Calculated properties

r2SCAN+rVV10 predicts that mixed-valence perovskite CsAuCl3 (evaluated at temperature T = 300 K) has a κ_lat of 0.51 W m⁻¹ K⁻¹, a κL (isotopically pure) of 0.52 W m⁻¹ K⁻¹, a lattice contribution to the thermal conductivity with 100 nm grains of 0.47 W m⁻¹ K⁻¹, a lattice contribution to the thermal diffusivity of 0.38 mm²/s, an isochoric volumetric heat capacity of 1.36 MJ/(m³ K) and a heat-capacity-weighted anharmonic phonon linewidth as a percentage of frequency of 7.6.
DFT (r2SCAN) gives Sr2DyNbO6 (P21/c, no. 14) (evaluated at temperature T = 300 K) a κ_lat of 2.8 W m⁻¹ K⁻¹, a κL (isotopically pure) of 2.8 W m⁻¹ K⁻¹, a lattice contribution to the thermal conductivity with 100 nm grains of 2.2 W m⁻¹ K⁻¹, a lattice contribution to the thermal diffusivity of 1.1 mm²/s, an isochoric volumetric heat capacity of 2.42 MJ/(m³ K) and a heat-capacity-weighted anharmonic phonon linewidth as a percentage of frequency of 3.5.
DFT (r2SCAN) gives BaP2O6 (P212121) (at 600 K) a lattice thermal conductivity κL in the a direction of 1.9 W m⁻¹ K⁻¹, a κph ∥ b of 0.75 W m⁻¹ K⁻¹ and a lattice part of the thermal conductivity along c of 0.77 W m⁻¹ K⁻¹.
r2SCAN+U predicts that MnSnO4 (Cmmm) (at 600 K) has a lattice thermal conductivity κL in the a direction of 16 W m⁻¹ K⁻¹, a κph ∥ b of 11 W m⁻¹ K⁻¹ and a lattice part of the thermal conductivity along c of 24 W m⁻¹ K⁻¹.